Simulation summary

Task: estimate the r²SCAN+SOC result for Ir7Cu (Fm-3m, No. 225) (biaxially strained by -3% in the (001) plane).
Answer: calculated Eg 0.00 eV

Task: estimate the SevenNet-0 (machine-learned potential) result for Y2Mg (I4/mmm, No. 139).
Answer: Hill shear modulus 8.05 GPa, aggregate Young's modulus Y (VRH) 22.68 GPa, elastic constant C11 43.98 GPa, elastic constant C12 37.33 GPa, elastic constant C13 40.80 GPa and elastic constant C33 55.66 GPa

Q: What does rSCAN give for Mn2HfCa3O9 (P-3m1, No. 164) (cell parameters taken from Sr3HfMn2O9)?
A: The total magnetic moment per atom is 0.00 Bohr magnetons per atom.

Q: What does HSE12s give for SrAu2In2 (P4/nmm)?
A: The calculated Eg is 0.00 eV.

Task: estimate the LDA result for C4H5N3Se (P-1).
Answer: directional harmonic mean hole mass ⟨1/mh*⟩⁻¹ 4.041 mₑ

Task: estimate the PBEsol result for Ni4PtSr (P-6m2, No. 187).
Answer: calculated Eg 0.00 eV

Q: What does r²SCAN give for InPt6 (R-3, No. 148)?
A: The atomic volume is 16.1 A^3/atom.

Task: estimate the OFR2 result for BiAuEu (P63/mmc, No. 194).
Answer: total magnetic moment per atom 2.32 Bohr magnetons per atom

Q: What does r²SCAN+rVV10 give for Hf6HgBi2 (P-62m)?
A: The ΔEf is -0.16 eV/atom.

Task: estimate the LDA result for IrCoRhV (Pmmm, No. 47).
Answer: density of states N(E) averaged over approximately EF ± 0.2 eV 0.645 states/eV per atom and ⟨vF⟩ 4.069 10⁵ m/s

Task: estimate the SevenNet-l3i5 (machine-learned potential) result for Al5Pt3 (Cmmm, No. 65).
Answer: atomic volume 14.8 A^3/atom

Q: What does PBEsol give for TlCoRhTi (I-4m2, No. 119) (cell parameters taken from TiRhCoCd)?
A: The density of states N(E) averaged over approximately EF ± 0.2 eV is 0.602 states/eV per atom, the ⟨vF⟩ is 2.863 10⁵ m/s, the spin polarization around the Fermi energy is 38.45 %, the Hill shear modulus is 45.23 GPa, the aggregate Young's modulus Y (VRH) is 127.3 GPa and the maximum spin magnetic moment on a single atom is 0.816 Bohr magnetons.

Q: What does r²SCAN give for Mg4Ge4Te3SSe4 (P1)?
A: The ΔEf is -0.63 eV/atom.

Task: estimate the r²SCAN result for P2Ir2O7 (Fd-3m, No. 227).
Answer: theoretical density 7.948 g/cm³, avg. NN distance rNN 2.007 Å, unit cell dimension a 9.773 Å and average distance from the P site to its 2 nearest neighbors 2.116 Å

Task: estimate the PBEsol result for Na2MnSnTe4 (P-4).
Answer: maximum spin magnetic moment on a single atom 4.034 Bohr magnetons, median energy of optical excitations 2.751 eV and directional harmonic mean hole mass ⟨1/mh*⟩⁻¹ 4.397 mₑ

Task: estimate the LDA result for selenium monosulfide (SeS) (P1, No. 1) (at p = 3 GPa).
Answer: directional harmonic mean hole mass ⟨1/mh*⟩⁻¹ 0.380 mₑ

Q: What does PBEsol give for La3MgO (Pmmm, No. 47) (remark: without LO-TO splitting)?
A: The highest-frequency Γ mode without LO–TO splitting is 321 cm⁻¹.

Q: What does r²SCAN give for Sc3ZrN4 (Pm-3m, No. 221)?
A: The atomic volume is 11.6 A^3/atom.

Q: What does r²SCAN give for Ba2Au2Zn (C2/m) (-0.8% biaxial strain in the (001) plane)?
A: The unit cell dimension a is 12.06 Å, the b lattice parameter is 4.534 Å, the length of lattice vector c is 12.33 Å, the theoretical density is 8.044 g/cm³, the avg. NN distance rNN is 2.957 Å and the shortest center-to-vertex distance in the Ba coordination polyhedron is 3.413 Å.

Q: What does PET-MAD-S 1.6 (machine-learned potential) give for Sn2Ag5 (P-1, No. 2)?
A: The atomic volume is 19.4 A^3/atom.

Task: estimate the r²SCAN result for NbY3O7 (Cmcm, No. 63).
Answer: lowest optical phonon frequency at Γ (imaginary shown as negative) -94.90 cm⁻¹, mean electronic dielectric constant ε∞ 4.520 and orientationally averaged refractive index in the long-wavelength limit 2.126

Task: estimate the PBEsol result for Fe2Ni5Mn (I4/mmm, No. 139) (biaxially strained by -3% in the (001) plane).
Answer: density of states N(E) averaged over approximately EF ± 0.2 eV 0.963 states/eV per atom, spin polarization around the Fermi energy -8.69 %, maximum spin magnetic moment on a single atom 3.052 Bohr magnetons and average in-plane normal stress (+ tensile, − compressive) -9.390 GPa

Q: What does CAM-B3LYP give for Mg3Cd3S2Se4 (P3m1, No. 156) (-3% uniaxial deformation along [11-20], cell otherwise fixed)?
A: The calculated Eg is 4.86 eV.

Q: What does RPA@r²SCAN give for CoIr2Nb (P4/mmm, No. 123) (remark: doubtful: it includes the strain energy of another functional's geometry)?
A: The ΔEf is -0.47 eV/atom.

Q: What does vdW-DF give for MoWAs2Br2 (P3m1, No. 156) ((0001) in-plane biaxial strain of +2%, no out-of-plane cell relaxation)?
A: The effective mass of electrons is 0.62 mₑ.

Q: What does EAM (force field) give for Pt4Pd5 (C2/m, No. 12)?
A: The bulk elastic modulus is 268 GPa.

Q: What does PBEsol give for defect chalcopyrite CdAl2Se4 (I-4) (+0.8% biaxial strain in the (001) plane)?
A: The strain-induced change in total energy is 0.355 meV atom⁻¹ and the average in-plane normal stress (+ tensile, − compressive) is 0.318 GPa.

Task: estimate the MACE-MPA-0 (machine-learned potential) result for AgCa4GeN2 (Amm2, No. 38).
Answer: lowest optical phonon frequency at Γ (imaginary shown as negative) 66.90 cm⁻¹

Task: estimate the PET-OMAD-S (machine-learned potential) result for InAlPSb (Pmc21).
Answer: Hill shear modulus 26.10 GPa, aggregate Young's modulus Y (VRH) 68.06 GPa, polycrystalline Poisson's ratio ν (Hill average) 0.304, theoretical Vickers hardness (Hv, empirical model) 3.942 GPa, longitudinal sound velocity vl (polycrystalline) 4.503 km s⁻¹ and polycrystalline transverse sound velocity 2.391 km s⁻¹

Task: estimate the PBEsol result for AlAgMgSe3 (Cm, No. 8) (-2% uniaxial strain parallel to [010]).
Answer: effective mass of electrons 0.14 mₑ

Q: What does r²SCAN give for Pd2ZrO6 (P-31m, No. 162)?
A: The directional harmonic mean hole mass ⟨1/mh*⟩⁻¹ is 1.438 mₑ, the Hill shear modulus is 92.84 GPa, the aggregate Young's modulus Y (VRH) is 243.8 GPa, the elastic constant C11 is 355.8 GPa and the elastic constant C12 is 173.9 GPa.

Task: estimate the r²SCAN result for LuYN2 (P-3m1, No. 164) (at p = 4 GPa).
Answer: relative volume variation -2.136 %